Computed values

crystal; symmetry; case; method; remark; result
baddeleyite-type hafnium oxide; -; Ba(Hf)–V(O) pair, oxygen site having 3 hafnium neighbours, mean distance 2.08 Å, excess of spin-up over spin-down worth 1 μB at charge -1 and 0 μB at charge -2; HISS; -; "configuration coordinate displacement ΔQ for the -1/-2 transition 3.07 amu^½ Å; ΔR_max between charge states -1 and -2 0.16 Å"
diamond (carbon); -; Ag(C), net magnetization 3 μB (q = 0), 2 μB (q = -1); DD-r2SCAN; the spin is unsure; "configuration coordinate displacement ΔQ for the 0/-1 transition 0.92 amu^½ Å; ΔR_max between charge states 0 and -1 0.07 Å"
wurtzite gallium nitride; -; S(N)–V(N) pair, net magnetization 0 μB (q = +2), 1 μB (q = +1); r2SCAN; the pair isn't bound at some charges; "configuration coordinate displacement ΔQ for the +2/+1 transition 3.09 amu^½ Å; ΔR_max between charge states +2 and +1 0.21 Å"
interstitial H in the near-interface region of the Al₂SiO₅/GaN(0001) system; -; 2.8 Å from interface 2 into the amorphous Al₂SiO₅ layer, N-polar GaN(0001̄) in contact with a-Al₂SiO₅, +1 charge state bonded to 1 O, -1 charge state bonded to 1 Al; HSE06; "one site in one model; one charge is only metastable; this method missed its lab check; includes rebonding"; configuration coordinate displacement ΔQ for the +1/0 transition 13.9 amu^½ Å
monoclinic gallium oxide; -; Pd(Ga), gallium site having 6 oxygen neighbours, mean distance 2.00 Å, excess of spin-up over spin-down worth 0 μB at charge +1 and 1 μB at charge 0; DD-r2SCAN; -; "configuration coordinate displacement ΔQ for the +1/0 transition 1.97 amu^½ Å; ΔR_max between charge states +1 and 0 0.23 Å"
α-Al2O3; R-3c; C on O's site next to a vacancy of O, net spin 0 μB at charge +2 and 1 μB at charge +1, in a metastable form at charge +2; HSE06; -; "configuration coordinate displacement ΔQ for the +2/+1 transition 4.38 amu^½ Å; ΔR_max between charge states +2 and +1 0.74 Å"
diamond cubic silicon; Fd3̄m, No. 227; Siᵢ, net magnetization 0 μB (q = 0), 1 μB (q = -1); HSE06; -; "configuration coordinate displacement ΔQ for the 0/-1 transition 1.01 amu^½ Å; ΔR_max between charge states 0 and -1 0.07 Å"
monoclinic IGZO (InGaZnO₄); P2/m, No. 10; Ga(Zn)–V(In) pair, ordered cation arrangement, at the In site with 6 O nearest neighbours, mean distance 2.19 Å, net magnetization 2 μB in charge state +2 and 1 μB in charge state +1; HSE06; the same atoms are lower as another defect; "configuration coordinate displacement ΔQ for the +2/+1 transition 2.91 amu^½ Å; ΔR_max between charge states +2 and +1 0.19 Å"
4H-silicon carbide; P6₃mc, No. 186; P(C)–Cᵢ pair, C k-site, spin moment 0 μB at q = +3, 1 μB at q = +2, not the ground-state structure at q = +3 but a metastable one; r2SCAN; "it has rearranged away from the named sites; the pair isn't bound at some charges; one charge would lose its carrier to a band"; "configuration coordinate displacement ΔQ for the +3/+2 transition 3.60 amu^½ Å; ΔR_max between charge states +3 and +2 0.77 Å"
monoclinic ZrO2; P21/c; Ti on Zr's site, net spin 0 μB at charge 0 and 1 μB at charge -1; DD-r2SCAN; -; "configuration coordinate displacement ΔQ for the 0/-1 transition 1.55 amu^½ Å; ΔR_max between charge states 0 and -1 0.14 Å"
rutile titanium dioxide; -; Cr(Ti), net magnetization 1 μB (q = +1), 2 μB (q = 0); DD-r2SCAN; depends on the cell's size; "configuration coordinate displacement ΔQ for the +1/0 transition 3.30 amu^½ Å; ΔR_max between charge states +1 and 0 0.14 Å"
diamond-cubic germanium; -; As(Ge)–V(Ge) pair, net magnetization 1 μB (q = 0), 0 μB (q = -1); DD-r2SCAN; "the spin is unsure; depends on the cell's size"; "configuration coordinate displacement ΔQ for the 0/-1 transition 2.34 amu^½ Å; ΔR_max between charge states 0 and -1 0.20 Å"
Cu2O; Pn-3m; Cl on O's site, net spin 1 μB at charge 0 and 0 μB at charge -1, in a metastable form at charge 0; r2SCAN; "it has rearranged away from the named sites; one charge is never the lowest (negative U)"; "configuration coordinate displacement ΔQ for the 0/-1 transition 4.37 amu^½ Å; ΔR_max between charge states 0 and -1 0.28 Å"
quartz-type germanium dioxide; -; F(O), net magnetization 0 μB (q = +1), 1 μB (q = 0); r2SCAN; one charge is never the lowest (negative U); "configuration coordinate displacement ΔQ for the +1/0 transition 6.34 amu^½ Å; ΔR_max between charge states +1 and 0 0.74 Å"
three-Hf-backed O dangling-bond trap near the amorphous HfO₂/single-layer MoS₂ interface; -; in the amorphous HfO₂, 2.0 Å away from interface 1; HSE06+D3(BJ); "one site in one model; the glass itself may hold the carrier; the carrier is trapped on other atoms nearby; this method missed its lab check"; configuration coordinate displacement ΔQ for the 0/-1 transition 4.3 amu^½ Å
wurtzite zinc oxide; P6₃mc, No. 186; Pb(Zn), net magnetization 0 μB (q = +2), 1 μB (q = +1); DD-r2SCAN; -; "configuration coordinate displacement ΔQ for the +2/+1 transition 1.78 amu^½ Å; ΔR_max between charge states +2 and +1 0.18 Å"
A-type lanthanum oxide; -; Fe(La), total magnetic moment 6 μB for q = +3 and 7 μB for q = +2, metastable configuration at q = +3; HSE06; "the same atoms are lower as another defect; may be a broken-symmetry spin state"; "configuration coordinate displacement ΔQ for the +3/+2 transition 3.40 amu^½ Å; ΔR_max between charge states +3 and +2 0.14 Å"
ordered Hf₀.₅Zr₀.₅O₂; Pc, No. 7; Ti(Hf), net magnetization 2 μB (q = +2), 1 μB (q = +1); r2SCAN; "the same atoms are lower as another defect; one charge would lose its carrier to a band"; "configuration coordinate displacement ΔQ for the +2/+1 transition 2.32 amu^½ Å; ΔR_max between charge states +2 and +1 0.15 Å"
2H-aluminum nitride; -; Ti(Al), net magnetization 0 μB (q = +1), 1 μB (q = 0); HSE06; -; "configuration coordinate displacement ΔQ for the +1/0 transition 1.02 amu^½ Å; ΔR_max between charge states +1 and 0 0.10 Å"
tetragonal strontium titanate; -; Re(Ti), net magnetization 2 μB (q = +1), 3 μB (q = 0); HISS; "depends on the cell's size; may include a distortion of the host itself"; "configuration coordinate displacement ΔQ for the +1/0 transition 1.57 amu^½ Å; ΔR_max between charge states +1 and 0 0.09 Å"
near-interface O vacancy in a-SiO₂/β-Ga₂O₃(010); -; 0.9 Å into the β-Ga₂O₃ layer from interface 1, site with 3 gallium neighbours; HSE06; "one site in one model; this method missed its lab check; includes rebonding"; configuration coordinate displacement ΔQ for the +2/0 transition 15.7 amu^½ Å
substitutional N on an O site near the amorphous Al₂O₃/amorphous InGaZnO₄ interface; -; 2.6 Å from interface 2 in a-Al₂O₃, coordinated by 2 Al; HSE06; "one site in one model; includes a wider rearrangement of the stack; not converged with the cell's size; an unsure charge correction; its depth differs with its charge; this method missed its lab check; includes rebonding"; configuration coordinate displacement ΔQ for the +5/+4 transition 8.2 amu^½ Å
tetragonal hafnium silicate (HfSiO₄); I4₁/amd, No. 141; Ge(Hf), net magnetization 1 μB (q = +1), 0 μB (q = 0); r2SCAN; one charge would lose its carrier to a band; "configuration coordinate displacement ΔQ for the +1/0 transition 1.74 amu^½ Å; ΔR_max between charge states +1 and 0 0.08 Å"
alpha-quartz SiO2; P3221; S on O's site next to interstitial H, net spin 1 μB at charge 0 and 0 μB at charge -1, in a metastable form at charge -1; r2SCAN; one charge is never the lowest (negative U); "configuration coordinate displacement ΔQ for the 0/-1 transition 4.12 amu^½ Å; ΔR_max between charge states 0 and -1 0.69 Å"
an As vacancy near the interface of HfO2 on In-terminated InAs(001); -; 5.0 Å into the InAs from interface 1, the upper cation-terminated (001) face of InAs against HfO2, at a site bonded to 4 In; HSE06; "one site in one model; one charge is only metastable; this method missed its lab check; includes rebonding"; configuration coordinate displacement ΔQ for the +1/-1 transition 18.4 amu^½ Å
rutile tin dioxide; P4₂/mnm, No. 136; Ga(Sn), total magnetic moment 2 μB for q = +1 and 1 μB for q = 0, metastable configuration at q = 0; HSE06; -; "configuration coordinate displacement ΔQ for the +1/0 transition 3.32 amu^½ Å; ΔR_max between charge states +1 and 0 0.18 Å"
substitutional N on an O site near the amorphous SiO₂/amorphous InGaZnO₄ interface; -; a-InGaZnO₄ side, 1.3 Å from interface 1, local coordination 1 Ga + 2 In; HSE06; "one site in one model; one charge is only metastable; the glass itself may hold the carrier; includes a wider rearrangement of the stack; not converged with the cell's size; an unsure charge correction; this method missed its lab check; includes rebonding"; configuration coordinate displacement ΔQ for the +4/+3 transition 34.8 amu^½ Å
zinc blende aluminum arsenide; -; V(As), net magnetization 1 μB (q = +2), 0 μB (q = +1); r2SCAN; one charge is never the lowest (negative U); "configuration coordinate displacement ΔQ for the +2/+1 transition 4.24 amu^½ Å; ΔR_max between charge states +2 and +1 0.35 Å"
bixbyite indium oxide; -; N(O), net magnetization 0 μB (q = +1), 1 μB (q = 0); DD-r2SCAN; one charge is never the lowest (negative U); "configuration coordinate displacement ΔQ for the +1/0 transition 5.67 amu^½ Å; ΔR_max between charge states +1 and 0 0.80 Å"
zinc blende indium phosphide; F4̄3m, No. 216; In(P), net magnetization 2 μB (q = 0), 1 μB (q = -1); DD-r2SCAN; -; "configuration coordinate displacement ΔQ for the 0/-1 transition 3.14 amu^½ Å; ΔR_max between charge states 0 and -1 0.15 Å"
cubic magnesium oxide (MgO); Fm3̄m, No. 225; Sn(Mg), net magnetization 1 μB (q = +1), 0 μB (q = 0); DD-r2SCAN; one charge is never the lowest (negative U); "configuration coordinate displacement ΔQ for the +1/0 transition 1.28 amu^½ Å; ΔR_max between charge states +1 and 0 0.12 Å"
beta-silicon nitride; P6₃/m, No. 176; C(Si)–V(N) pair, nitrogen site having 3 silicon neighbours, mean distance 1.73 Å, excess of spin-up over spin-down worth 0 μB at charge +3 and 1 μB at charge +2; HISS; one charge is never the lowest (negative U); "configuration coordinate displacement ΔQ for the +3/+2 transition 3.98 amu^½ Å; ΔR_max between charge states +3 and +2 0.50 Å"